DFT results

According to HSE06 on r²SCAN+rVV10 geometries, P21/c ZrO2 doped with 6.25% Ce on cation sites, the dopants filling adjacent cation planes in turn perpendicular to the b axis of the polar phase (stress-free, Zr30Ce2O64 cell) (remark: not checked against measurements) has a computed energy gap (counting any defect levels) of 4.08 eV. At the r²SCAN+rVV10 level, Y-Nb co-doped m-ZrO2 (P21/c), 12.5 cat% Y and 12.5 cat% Nb (stress-free, one quasi-random Zr24Y4Nb4O64 cell) (remark: not checked against measurements) shows a computed energy gap (counting any defect levels) of 3.34 eV. At the r²SCAN+rVV10 level, charge-compensated Tb-doped tetragonal Hf0.5Zr0.5O2 (P42/nmc) with Tb on 12.5% of cation sites and vacancies on 3.12% of O sites (stress-free, one quasi-random Hf14Zr14Tb4O62 cell) (remark: not checked against measurements; the tetragonal cell is distorted, and is tetragonal only on average; nearer to cubic than to tetragonal; 4f levels left out) shows a computed energy gap (counting any defect levels) of 4.44 eV. At the HSE06 on r²SCAN+rVV10 geometries level, polar orthorhombic Hf0.5Zr0.5O2 (space group Pca2₁) ((111) film at +2% biaxial strain, one quasi-random Hf16Zr16O64 cell, uniform polarization reversal with oxygen crossing the cation planes, through Pbcm) shows a computed energy gap (at the transition state) of 5.58 eV. According to hybrid DFT (HSE06), ZrO2 in the polar orthorhombic Pca2_1 structure with Al replacing 6.25% of the cations and O vacancies on 1.56% (compensating) and 1.56% (uncompensated) of the O sites (stress-free, one quasi-random Zr30Al2O62 cell) (remark: not checked against measurements) has a computed energy gap (counting any defect levels) of 2.18 eV. According to DFT-LDA, charge-compensated Ba-doped tetragonal Hf0.5Zr0.5O2 (P42/nmc) with Ba on 6.25% of cation sites and vacancies on 3.12% of O sites (clamped to the polar phase's (111) plane at +2% biaxial strain, in its own lowest orientation, one quasi-random Hf15Zr15Ba2O62 cell) (remark: not checked against measurements; the tetragonal cell is distorted, and is tetragonal only on average) has a computed energy gap (counting any defect levels) of 3.83 eV. According to hybrid DFT (HSE06), tetragonal (P42/nmc) Hf0.5Zr0.5O2 with Co on 3.12% of the cation sites and compensating vacancies on 1.56% of the O sites (stress-free, one quasi-random Zr16Hf15CoO63 cell) (remark: not checked against measurements) has a computed energy gap (counting any defect levels) of 4.72 eV. At the r²SCAN+rVV10 level, tetragonal (P42/nmc) HfO2 doped with 12.5 at.% Ti (cation basis) (clamped to the polar phase's (001) plane at -2% biaxial strain, in its own lowest orientation, one quasi-random Hf28Ti4O64 cell) (remark: not checked against measurements; the tetragonal cell is distorted, and is tetragonal only on average) shows a computed energy gap (counting any defect levels) of 3.70 eV. According to HSE06 on r²SCAN+rVV10 geometries, wurtzite GaN with Li on 2.08% of the cation sites and Zr on 4.17% of the cation sites (stress-free, one quasi-random Ga45Zr2LiN48 cell, uniform polarization reversal through the layered hexagonal structure) has a computed energy gap (at the transition state) of 2.62 eV. According to DFT (r2SCAN), tetragonal (P42/nmc) ZrO2 with Gd on 12.5% of the cation sites and compensating vacancies on 3.12% of the O sites (stress-free, one quasi-random Zr28Gd4O62 cell) (remark: not checked against measurements; 4f levels left out) has a computed energy gap (counting any defect levels) of 4.41 eV. According to HSE06 on r²SCAN+rVV10 geometries, Hf0.5Zr0.5O2 (Pca2₁) doped with Ge at 6.25% of the cation sublattice ((001) film at -3% biaxial strain, one quasi-random Hf15Zr15Ge2O64 cell, uniform polarization reversal through the tetragonal structure) has a computed energy gap (at the transition state) of 5.60 eV. At the HSE06 on r²SCAN+rVV10 geometries level, the polar Pca2₁ phase of Hf0.5Zr0.5O2 with 3.12 cat.% Ca and compensating vacancies on 1.56% of O sites (stress-free, one quasi-random Zr16Hf15CaO63 cell) (remark: not checked against measurements) shows a computed energy gap (counting any defect levels) of 5.11 eV.